DFT results

1. cubic RuAs3 (Im-3): GGA-PBE density 6.87 g/cm3, E_hull (compound itself excluded from the hull) 100 meV atom⁻¹, crystal binding energy relative to isolated atoms 4.10 eV atom⁻¹, electronic density of states at the Fermi level N(EF) 0.93 per eV per atom
2. CaC2-II (C2/c): r²SCAN density 2.18 g/cm3, E_hull (compound itself excluded from the hull) 93 meV atom⁻¹; vs experiment: density 2.17 g/cm³ (II, X-ray density)
3. orthorhombic Be(OH)2 (P212121): r²SCAN density 1.97 g/cm3, E_hull (compound itself excluded from the hull) -8 meV atom⁻¹, crystal binding energy relative to isolated atoms 4.66 eV atom⁻¹; vs experiment: density 1.92 g/cm³ (behoite (β), natural mineral), cohesive energy 517.98 kcal/mol (single crystal, atomization enthalpy at 298.15 K)
4. monoclinic SbB3S6 (Cc): r²SCAN density 2.00 g/cm3, E_hull (compound itself excluded from the hull) 11 meV atom⁻¹, crystal binding energy relative to isolated atoms 4.33 eV atom⁻¹